First-principles data

Q: What does ωB97M-V/C-PCM//B3LYP-D4 give for Si-Si cleavage by OH⁻(aq) in SiGeSn modeled as the Si(SiH3)(SnH3)(OH)-SiH3 cluster (with 3 extra explicit water molecules and 1 M etchant, via an associative route) (remark: this method missed its lab check)?
A: The Gibbs free energy of the reactant complex relative to the separated reactants at 25 °C is -21.4 kJ/mol, the free energy of TS1 (Si–O formation with H transfer) relative to the isolated reactants at 25 °C is 29.0 kJ/mol, the Gibbs free energy at 25 °C of adduct intermediate Int1 referenced to the infinitely separated reactants is 14.3 kJ/mol, the G(INT2) − G(separated reactants) at 25 °C (bond broken, new group on the center) is -10.1 kJ/mol, the Gibbs energy ΔG of transition state 3 (hydrogen transfer step) with respect to infinitely separated reactants at 25 °C is -6.0 kJ/mol and the ΔG of the product complex vs. separated reactants (25 °C) is -104.7 kJ/mol.

Q: What does PBE0-D3(BJ)/SMD//B3LYP-D4 give for the aqueous cleavage of the Ge-H bond of GeH(GeH3)2-H (a cluster model of germanium) by HF with H3O⁺ (3 additional explicit water molecules, 1 M preassociated etchant, direct pathway without adduct formation) (remark: this method missed its lab check)?
A: The Gibbs free energy of the reactant complex relative to the separated reactants at 25 °C is 26.6 kJ/mol, the Gibbs free energy of activation for Ge–F bond formation, Ge–H bond cleavage and 3 H transfers at 25 °C relative to the separated reactants is 130.1 kJ/mol and the ΔG of the product complex vs. separated reactants (25 °C) is 18.2 kJ/mol.

Task: estimate the LC-ωPBE-D3(BJ)/SMD//B3LYP-D4 result for the aqueous cleavage of the Ge-S bond of GeH2(OH)-SGeH3 (a cluster model of GeS2) by HF (3 further explicit waters, etchant at 1 mol/L, associative path) (remark: this method missed its lab check).
Answer: Gibbs free energy of the reactant complex relative to the separated reactants at 25 °C 22.3 kJ/mol, Gibbs energy change at 25 °C on going from the separated reactants to transition state 1 (Ge-F formation accompanied by 2 H transfers) 58.0 kJ/mol, ΔG(INT) vs. separated reactants (adduct, 25 °C) 58.1 kJ/mol, ΔG‡ of the second TS (Ge–S scission with H transfer, 25 °C) measured from the separated reactants 71.4 kJ/mol and ΔG of the product complex vs. separated reactants (25 °C) 36.6 kJ/mol

Task: estimate the LC-ωPBE-D3(BJ)/SMD//B3LYP-D4 result for HF attack on cluster-modeled low-k organosilicate (SiF3-CH3) in water with Si-C bond rupture (with 6 extra explicit water molecules and 1 M etchant, via an associative route) (remark: this method missed its lab check).
Answer: Gibbs free energy of the reactant complex relative to the separated reactants at 25 °C 33.4 kJ/mol, free energy of TS1 (Si–F formation with H transfer) relative to the isolated reactants at 25 °C 47.7 kJ/mol, Gibbs free energy at 25 °C of adduct intermediate Int1 referenced to the infinitely separated reactants 16.8 kJ/mol, Gibbs free energy change ΔG on going from the separated reactants to the second TS (Si–O bond formation) at 25 °C 61.2 kJ/mol, ΔG(separated reactants → adduct Int2) at 25 °C 47.8 kJ/mol and Gibbs energy of the third transition state relative to the separated reactants (Si-C breaks and H transfer, 25 °C) 150.1 kJ/mol

Task: estimate the PBE0-D3(BJ)/SMD//B3LYP-D4 result for water-induced Ga–O bond scission in aqueous Ga(OH)F(H2O)-OGa(OH)2(H2O) (a molecular model of Ga2O3) (microsolvated by 3 additional waters, hydrolysis in pure water) (remark: this method missed its lab check; includes the metal's uptake of water; the metal may hold too few waters; forms with a further bridge, which can be much lower, were left out).
Answer: Gibbs free energy of the reactant complex relative to the separated reactants at 25 °C -17.1 kJ/mol, relative Gibbs free energy of the Ga–O cleavage TS at 25 °C (separated reactants = 0) 14.1 kJ/mol and ΔG of the product complex vs. separated reactants (25 °C) -10.1 kJ/mol

Task: estimate the ωB97M-V/C-PCM//B3LYP-D4 result for water-induced Si–Ge bond scission in aqueous Si(GeH3)(OH)2-GeH3 (a molecular model of SiGe) (microsolvated by 3 additional waters, in pure water, associative channel) (remark: this method missed its lab check).
Answer: Gibbs free energy of the reactant complex relative to the separated reactants at 25 °C 9.4 kJ/mol, Gibbs free energy at 25 °C of adduct intermediate Int1 referenced to the infinitely separated reactants 77.0 kJ/mol, ΔG_TS2 relative to the free reactants (Si-Ge breaking, T = 25 °C) 81.4 kJ/mol, G(INT2) − G(separated reactants) at 25 °C (bond broken, new group on the center) 60.1 kJ/mol and ΔG of the product complex vs. separated reactants (25 °C) -75.2 kJ/mol

Q: What does ωB97M-V/SMD//B3LYP-D4 give for the aqueous cleavage of the Si-O bond of Si(CH3)3-OSi(OH)3 (a cluster model of a silylated oxide or low-k film) by water (helped by H2PO4⁻) (direct mechanism with no adduct intermediate, 3 additional explicit waters, etchant concentration 1 mol/L) (remark: this method missed its lab check)?
A: The Gibbs free energy of the reactant complex relative to the separated reactants at 25 °C is 1.8 kJ/mol, the relative free energy of the TS (Si-O formation, Si-O cleavage and 4 H transfers, separated reactants = 0, 25 °C) is 107.5 kJ/mol and the ΔG of the product complex vs. separated reactants (25 °C) is 14.0 kJ/mol.

Task: estimate the DLPNO-CCSD(T)/CBS//B3LYP-D4 plus ωB97M-V/SMD solvation result for aqueous Si–O hydrolysis (cluster: Si(OH)F2-OSiH3, model for: SiO2, reagent: H2O, assisting species: HF) (with 3 extra explicit water molecules and 1 M etchant, via an associative route) (remark: this method missed its lab check).
Answer: Gibbs free energy of the reactant complex relative to the separated reactants at 25 °C 24.0 kJ/mol, first transition-state free energy referenced to the reactants at infinite separation (silicon–oxygen bond formation, 25 °C) 47.7 kJ/mol, Gibbs free energy at 25 °C of adduct intermediate Int1 referenced to the infinitely separated reactants 35.9 kJ/mol, free energy of the second transition state (3 hydrogen transfers) with respect to the isolated reactants at 25 °C 65.1 kJ/mol, ΔG(separated reactants → adduct Int2) at 25 °C 52.7 kJ/mol and Gibbs energy ΔG of transition state 3 (hydrogen transfer step) with respect to infinitely separated reactants at 25 °C 63.5 kJ/mol

Q: What does ωB97M-V/SMD//B3LYP-D4 give for the In–P bond-breaking reaction of the InP model cluster In(OH)2(H2O)-PH2 with AcOH in water (3 extra explicit H2O, [etchant] = 1 M, incoming ligand coordinates to the metal first) (remark: this method missed its lab check; includes the metal's uptake of water; the metal may hold too few waters)?
A: The Gibbs free energy of the reactant complex relative to the separated reactants at 25 °C is -13.5 kJ/mol, the Gibbs energy of the first transition state relative to the separated reactants (2 In-O bonds form, 25 °C) is 34.6 kJ/mol, the relative free energy ΔG of IM1 at 25 °C (bond still intact, new ligand other than water at the metal centre, separated reactants taken as zero) is -44.3 kJ/mol, the free energy of the second transition state (3 hydrogen transfers) with respect to the isolated reactants at 25 °C is 57.1 kJ/mol, the Gibbs free energy of the second intermediate (bond intact, new non-water ligand on the metal) relative to the separated reactants at 25 °C is -5.9 kJ/mol and the Gibbs energy ΔG of the In–O bond-breaking transition state TS3 at 25 °C referenced to infinitely separated reactants is 6.1 kJ/mol.

Task: estimate the DLPNO-CCSD(T)/CBS//B3LYP-D4 plus ωB97M-V/SMD solvation result for Si-H bond breaking in SiF3-H (etch species: OH⁻, solvent: water) (with 3 extra explicit water molecules and 1 M etchant, via an associative route) (remark: this method missed its lab check).
Answer: Gibbs free energy of the reactant complex relative to the separated reactants at 25 °C 33.6 kJ/mol, ΔG(INT) vs. separated reactants (adduct, 25 °C) -69.2 kJ/mol, Gibbs energy of the second transition state relative to the separated reactants (Si-O forms, Si-H breaks and 3 H transfers, 25 °C) 40.9 kJ/mol and ΔG of the product complex vs. separated reactants (25 °C) -162.1 kJ/mol

Task: estimate the PBE0-D3(BJ)/SMD//B3LYP-D4 result for the aqueous cleavage of the B-O bond of B(OH)2-OPO(OH)2 (a cluster model of borophosphosilicate glass) by acid hydrolysis with H3O⁺ (with 3 extra explicit water molecules and 1 M etchant, via an associative route) (remark: this method missed its lab check; probably too high, as the hydronium must stay beside the bond).
Answer: Gibbs free energy of the reactant complex relative to the separated reactants at 25 °C 3.0 kJ/mol, first transition-state free energy referenced to the reactants at infinite separation (boron–oxygen bond formation, 25 °C) 38.4 kJ/mol, Gibbs free energy at 25 °C of adduct intermediate Int1 referenced to the infinitely separated reactants 25.2 kJ/mol, ΔG(separated reactants → adduct Int2) at 25 °C 31.1 kJ/mol, Gibbs energy ΔG of the B–O bond-breaking transition state TS3 at 25 °C referenced to infinitely separated reactants 39.7 kJ/mol and ΔG of the product complex vs. separated reactants (25 °C) -5.1 kJ/mol

Q: What does PBE0-D3(BJ)/SMD//B3LYP-D4 give for the aqueous reaction in which H2O2 oxidizes Si(OH)2F-H at its Si–H bond (stepwise oxidation mechanism, 3 additional explicit waters, etchant concentration 1 mol/L) (remark: this method missed its lab check)?
A: The Gibbs free energy of the reactant complex relative to the separated reactants at 25 °C is 12.1 kJ/mol, the Gibbs energy change at 25 °C on going from the separated reactants to transition state 1 (Si-O formation accompanied by 2 H transfers) is 67.3 kJ/mol, the ΔG(INT) vs. separated reactants (adduct, 25 °C) is 52.2 kJ/mol, the Gibbs energy of the second transition state relative to the separated reactants (H-O forms, Si-H breaks, O-O breaks and 2 H transfers, 25 °C) is 90.2 kJ/mol and the ΔG of the product complex vs. separated reactants (25 °C) is -435.9 kJ/mol.

Q: What does ωB97M-V/SMD//B3LYP-D4 give for the wet-etch step in which aqueous HF2⁻ breaks the Si-O bond of the SiO2 cluster model Si(OSiH3)3-OSiH3 (with 3 extra explicit water molecules and 1 M etchant, via an associative route) (remark: this method missed its lab check)?
A: The Gibbs free energy of the reactant complex relative to the separated reactants at 25 °C is 37.5 kJ/mol, the first transition-state free energy referenced to the reactants at infinite separation (silicon–fluorine bond formation, 25 °C) is 52.6 kJ/mol, the Gibbs free energy at 25 °C of adduct intermediate Int1 referenced to the infinitely separated reactants is 36.7 kJ/mol, the ΔG(separated reactants → adduct Int2) at 25 °C is 38.3 kJ/mol, the Gibbs energy ΔG of the Si–O bond-breaking transition state TS3 at 25 °C referenced to infinitely separated reactants is 54.1 kJ/mol and the ΔG of the product complex vs. separated reactants (25 °C) is 12.4 kJ/mol.

Q: What does r2SCAN-D4/SMD//B3LYP-D4 give for the aqueous cleavage of the Ga-O bond of Ga(OH)2(H2O)-OIn(OH)2(H2O) (a cluster model of an oxide of In, Ga, Zn or Sn, such as IGZO or ITO) by F⁻ (3 extra explicit H2O, [etchant] = 1 M, incoming ligand coordinates to the metal first) (remark: this method missed its lab check; includes the metal's uptake of water; the metal may hold too few waters; forms with a further bridge, which can be much lower, were left out)?
A: The Gibbs free energy of the reactant complex relative to the separated reactants at 25 °C is -36.7 kJ/mol, the first transition-state free energy referenced to the reactants at infinite separation (gallium–fluorine bond formation, 25 °C) is -11.2 kJ/mol, the relative free energy of the pre-cleavage intermediate carrying a new non-aqua ligand on the metal (25 °C, sum of isolated reactants set to zero) is -37.9 kJ/mol, the ΔG_TS2 relative to the free reactants (Ga-O breaking, T = 25 °C) is -15.6 kJ/mol and the ΔG of the product complex vs. separated reactants (25 °C) is -24.3 kJ/mol.

Task: estimate the PBE0-D3(BJ)/SMD//B3LYP-D4 result for the aqueous cleavage of the Si-H bond of Si(SiH3)3-H (a cluster model of silicon) by HF with HCl (3 additional explicit water molecules, 1 M preassociated etchant, direct pathway without adduct formation) (remark: this method missed its lab check).
Answer: Gibbs free energy of the reactant complex relative to the separated reactants at 25 °C 28.4 kJ/mol, Gibbs free energy of activation for Si–F bond formation, Si–H bond cleavage and 2 H transfers at 25 °C relative to the separated reactants 102.9 kJ/mol and ΔG of the product complex vs. separated reactants (25 °C) -21.5 kJ/mol

Task: estimate the PBE0-D3(BJ)/SMD//B3LYP-D4 result for the aqueous cleavage of the Si-O bond of Si(CH3)3-OSi(OH)3 (a cluster model of a silylated oxide or low-k film) by water (helped by NH3) (3 further explicit waters, etchant at 1 mol/L, direct path with no adduct) (remark: this method missed its lab check).
Answer: Gibbs free energy of the reactant complex relative to the separated reactants at 25 °C 6.0 kJ/mol, Gibbs energy of the transition state relative to the separated reactants (Si-O forms, Si-O breaks and H transfer, 25 °C) 92.2 kJ/mol and ΔG of the product complex vs. separated reactants (25 °C) 17.4 kJ/mol